{"formula": "otherwise H-saturated Si(111)", "case": "reaction SbH3(g) → SbH2* + H* (dissociative adsorption) at two neighbouring top atoms (bare Si and bare Si), slab model with a 1.15 nm² lateral cell", "xc": "r2SCAN+rVV10", "r(Sb-Si), bond formed, in the product geometry [Å]": 2.60, "r(H-Si), bond formed, in the product geometry [Å]": 1.50}